First-principles data

formula & symmetry & system & theory & remark & net p spin on the atom (in its PAW sphere) [electrons] \\
\hline
alpha-quartz SiO2 & P3221 & interstitial Ag, charge 0, spin 1/2, about C2 symmetry, nucleus: O with 2 Si at 1.62 to 1.63 Å, 2.96 Å from the atom with the most spin, mean of 2 alike & HSE06 & this charge is never the stable one & 0.003 \\
monoclinic HfO2 & P21/c & interstitial O, charge +1, spin 1/2, about C1 symmetry, nucleus: O with 1 O at 1.38 Å and 3 Hf at 2.17 to 2.34 Å, 1.38 Å from the atom with the most spin & HSE06 & - & 0.117 \\